Computed values

Crystal, Space group, Case, Theory, Remark, Result
ZrPtS4, Imma, -, GGA-PBEsol, -, directionally averaged hole effective mass (harmonic mean) 0.706 m₀
InGaS3, R3c, -, PET-OMAD-S (machine-learned potential), -, compression modulus 79 GPa
TaVO5, Pmm2, "N_O center (site 3 of 6), doped with 10% nitrogen", r²SCAN, -, lattice parameter along the a axis 3.729 Å; b-axis lattice constant 12.57 Å; length of lattice vector c 3.889 Å; average nearest-neighbor distance at the doped site 1.709 Å; ΔV/V (per-atom volumes) 0.464 %
Ti3Se2O4, C2, "V_O^0 center (site 2 of 3), supercell size: 27 atoms", revPBE, doubtful, calculated largest energy gap near the Fermi level 0.677 eV
corundum-type In2O3 (0001), -, 12.1 Å thick film, PBEsol+D3(BJ), doubtful: it includes the strain energy of another functional's geometry, surface formation energy 1.54 J m-2
NbRh, P4/mmm, "(110) surface, 10.0 Å film", GGA-PBEsol, -, workfunction 4.44 eV
MgZn2O3, P3m1, "(11-20) surface, 8.2 Å film", HSEsol, -, electron affinity (EA) 3.53 eV
LaYNb2O8, C2, "Nb_i^0 center, 24-atom supercell, referenced to the pure elements", GGA-PBEsol, doubtful: it includes the strain energy of another functional's geometry, energy of formation 1.93 eV